Calculated properties

Crystal & Symmetry & Case & Functional & Remark & Result \\
\hline
Cl substituting for Ru at the Σ3 (112)[11̄0] symmetric tilt grain boundary in RuAl with the CsCl structure & - & one segregated atom for every 0.87 nm² of boundary & DFT (r2SCAN) & not checked against measurements; the host has moments that may be an artifact & min E_seg vs. substitutional solute in bulk RuAl (E_seg < 0: segregation favored) -0.88 eV \\
otherwise H-saturated Si(110) surface & - & band of the Si-Cl stretch of Cl bonded to Si (one mode per cell) at the reacting site before the step SiH2Cl* → SiH* + HCl(g) (at two bonded surface atoms (Si-SiH2Cl and Si-H)), 1.3 nm² supercell & DFT-PBEsol & not checked against measurements; rough, from few k-points & in-plane IR intensity per cell (x + y) 42 km/mol \\
Rh(111) + 16.1 H/nm² (adsorbed on the bare surface) & - & removal of one surface atom as Rh(g), surface unit cell of 0.75 nm² & RPBE//r²SCAN+rVV10 & not checked against measurements; an upper bound; r2SCAN+rVV10's magnetism here may be an artefact & energy of removal at the most favourable site found, using surface ligands where any are needed 5.90 eV \\
pseudomorphic Nb on Ag(100) & - & 1 monolayer & r²SCAN+rVV10 & - & work function 4.71 eV; d_min between first-ML atoms and substrate Ag 2.93 Å; Bader partial charge per atom in the first layer 0.34 e; size of the outermost atomic layer's Hirshfeld spin moment, per atom 0.33 Bohr magnetons; Ed − EF of the surface layer 0.62 eV \\
dehydrated a-SiO₂ surface carrying free OH groups (1.4 per nm²) alongside strained, exposed Si atoms & - & surface Si atom (bonded to 3 O, and to F of the adsorbate; 1.3 Å below the adsorbate-free surface's top heavy atom; one of 2 alike) beside reacted ClF3 (split into ClFO (with O from the slab, with no bond to the surface) and 2 × F (on Si)), coverage 0.69 × 10¹⁴ cm⁻² & r²SCAN on r²SCAN+rVV10 geometries & one small patch, and a learned potential made the glass; the surface is metastable, as it has a lower form; other products may be lower & net Bader charge of the silicon atom in the ground state 3.23 e; Si Bader charge (core-hole state, incl. hole charge) 3.47 e; initial-state Si 2p3/2 CLS range over like atoms (max − min) 0.08 eV \\
wurtzite ZnO & P63mc & Sb on Zn's site, charge +1, no free-carrier scattering, 1e20 defects/cm³, averaged over directions & HSE06 (partly with r²SCAN force constants) + T-matrix and Boltzmann transport & the same calculation in r2SCAN missed its lab check on dopants that give free carriers; the defect's scattering is probably a little low & κ_lat(200 K) 30.0 W/m-K; κ_lat(400 K) 18.4 W/m-K; κ_lat(600 K) 13.1 W/m-K \\
Si dangling bond (backed by two N and one O) with added H near the interface of SiO2 on Si3N4 & - & d_int = 0.7 Å (in a-Si₃N₄, from interface #2) & HISS & one site in one model; a lower structure may be missing; not checked against measurements & passivation reaction energy at the midgap Fermi level of amorphous Si₃N₄, chemical potential set by H₂ molecules (negative if exothermic) -1.85 eV \\
bixbyite In₂O₃ & - & Feᵢ migration, path: the lowest for long-range travel, charge +2 & DFT (r2SCAN) & a rival form or path lies close; the supercell may bias an open shell's anisotropy; not checked against measurements & biaxial strain sensitivity of the activation energy for migration, (001) plane, tension positive, signed minimum over orientations -61 meV/%; rate of change of the diffusion barrier with equibiaxial tensile strain in the (001) plane, highest value over orientations -28 meV/%; min. dE_m/dε over orientations (uniaxial stress ∥ [110], tensile ε > 0) -47 meV/%; max. dE_m/dε over orientations (uniaxial stress ∥ [110], tensile ε > 0) 6 meV/% \\